First-principles data

| crystal | space group | theory | bulk modulus [GPa] | measured |
|---|---|---|---|---|
| HfVW₂ intermetallic | F4̄3m | hybrid DFT (HSE06) | 222 | - |
| HfTi₃Si₂ (hafnium titanium silicide) | P3̄m1 | DFT (PBEsol) | 149 | - |
| AlRuAs | P4/nmm | MACE-MPA-0 (machine-learned potential) | 112 | - |
| Ca₃Mg₂Cu₂As₄ (calcium magnesium copper arsenide) | P3̄m1 | PET-OMAD-S (machine-learned potential) | 59 | - |
| KGaSn intermetallic | P6₃/mmc | DFT (PBEsol) | 22 | - |
| V₄Au intermetallic | I4/m | PET-OMAD-S (machine-learned potential) | 187 | - |
| LaTi2CoIr | Cmcm | DFT (PBEsol) | 131 | - |
| CaZn₃Al intermetallic | I4mm | DFT (PBEsol) | 62 | - |
| Pd₇Hg intermetallic | Fm3̄m | GFN1-xTB (tight binding) | 124 | - |
| In₃Ga₂Bi₅ intermetallic | R3m | PET-OMAD-S (machine-learned potential) | 36 | - |
| alpha-BeO | - | DFT (r2SCAN) | 221 | bulk modulus = 220.1 GPa (adiabatic) |
| TaWV₄ intermetallic | Cmmm | DFT (r2SCAN) | 213 | - |
| Ga₅AsSb₄ | I4̄m2 | DFT (r2SCAN) | 57 | - |
| Hg₅S₄Se | R3m | Stillinger-Weber (force field) | 65 | - |
| Sn₂Pb₂CGe₃ | Pmm2 | DFT (r2SCAN) | 56 | - |
| W₄C₃ (tungsten carbide) | I4/mmm | MACE-MPA-0 (machine-learned potential) | 360 | - |